| Compound | Space group | Case | Functional | Result |
|---|---|---|---|---|
| AlAsNSb | P3m1, trigonal | - | DFT (LDA) | density of states within about 0.2 eV of the Fermi energy 0.289 states/eV per atom |
| PbSi₂SnTi₄ | P2/m, monoclinic | - | DFT (PBEsol) | density of states within about 0.2 eV of the Fermi energy 0.579 states/eV per atom; Hill shear modulus 35.36 GPa; Young's modulus E in the Hill approximation 94.85 GPa; isotropic Poisson ratio (VRH) 0.341; longitudinal sound speed in the polycrystalline material 4.779 km s⁻¹; shear sound speed (polycrystalline) 2.345 km s⁻¹ |
| Rh3Pb2S2 | R-3m | +1.6% biaxial strain in the (0001) plane, other dimensions held | DFT (r2SCAN) | density of states within about 0.2 eV of the Fermi energy 0.574 states/eV per atom; elastic strain energy 7.054 meV/atom; average of the two in-plane principal stresses (tension taken as positive) 3.433 GPa |
| NbSn₂TaY₂ | P4̄m2, tetragonal | - | SCAN | density of states within about 0.2 eV of the Fermi energy 0.988 states/eV per atom |
| Hf2TiW3C2 | P3m1 | +1.5% biaxial strain in the (0001) plane | DFT (PBEsol) | density of states within about 0.2 eV of the Fermi energy 0.967 states/eV per atom; elastic strain energy 7.376 meV/atom; average of the two in-plane principal stresses (tension taken as positive) 5.563 GPa |
| Ta3ZnN | Cmcm | at 6 GPa | DFT (LDA) | density of states within about 0.2 eV of the Fermi energy 0.383 states/eV per atom |
| Na2ScTiO4 | P2/m | +0.8% biaxial strain in the (001) plane | DFT (r2SCAN) | density of states within about 0.2 eV of the Fermi energy 0.244 states/eV per atom; spin polarization around the Fermi energy 99.66 %; max. atomic spin moment m_s 0.816 μB; average of the two in-plane principal stresses (tension taken as positive) 2.384 GPa |
| CuTa | Cmme, orthorhombic | keeping the TaAu lattice | OFR2 | density of states within about 0.2 eV of the Fermi energy 0.835 states/eV per atom; avg. Fermi velocity v_F 4.163 10⁵ m/s |
| C₃Hf₅TaV | P3m1, trigonal | external pressure of 3 GPa | WC | density of states within about 0.2 eV of the Fermi energy 0.627 states/eV per atom; spin polarization around the Fermi energy 3.70 %; max. atomic spin moment m_s 0.981 μB |
| CoPd₆Ta | P6̄m2, hexagonal | - | DFT (PBEsol) | density of states within about 0.2 eV of the Fermi energy 0.813 states/eV per atom; spin polarization around the Fermi energy -60.89 %; max. atomic spin moment m_s 2.070 μB |
| CaCu₄In₂Sn | R3̄m, rhombohedral | - | DFT (r2SCAN) | density of states within about 0.2 eV of the Fermi energy 0.367 states/eV per atom |
| HgPbTe₃Zn | I4mm, tetragonal | external pressure of 1 GPa | PBEsol+D3(BJ) | density of states within about 0.2 eV of the Fermi energy 0.502 states/eV per atom |
| Co₄Ga₃Hf | I4/mmm, tetragonal | - | rSCAN | density of states within about 0.2 eV of the Fermi energy 0.547 states/eV per atom |
| CGe₇ | Pmm2, orthorhombic | (010) plane strained biaxially by +1% | DFT (PBEsol) | density of states within about 0.2 eV of the Fermi energy 0.076 states/eV per atom; elastic strain energy 2.037 meV/atom; average of the two in-plane principal stresses (tension taken as positive) 1.732 GPa |
| AlBGa₂P₃Sb | P3m1, trigonal | ε_biax = +1.5% in the (0001) plane, all other strains zero | r²SCAN-L | density of states within about 0.2 eV of the Fermi energy 0.098 states/eV per atom |
| MoSi₄Ti₃ | Pm, monoclinic | ε_biax = -4.5% in the (001) plane, all other strains zero | DFT (LDA) | density of states within about 0.2 eV of the Fermi energy 0.522 states/eV per atom |